{"formula": "hexagonal Hf2NiAl3", "sg": "#194", "xc": "optB86b-vdW", "density of states within about 0.4 eV of the Fermi energy [states/eV per atom]": 0.837}
{"formula": "monoclinic Cu2SnTe3", "sg": "#8", "case": "Sn-site Li, on 1 of 5 sublattice sites", "xc": "SOGGA", "density of states within about 0.4 eV of the Fermi energy [states/eV per atom]": 0.352}
{"formula": "Y3AuZn2Ga3", "sg": "P-62m", "xc": "LDA", "density of states within about 0.4 eV of the Fermi energy [states/eV per atom]": 0.474}
{"formula": "hexagonal Au2Bi3", "sg": "#194", "case": "Au-site Ag, on 1 of 12 sublattice sites", "xc": "HSE06", "density of states within about 0.4 eV of the Fermi energy [states/eV per atom]": 0.333}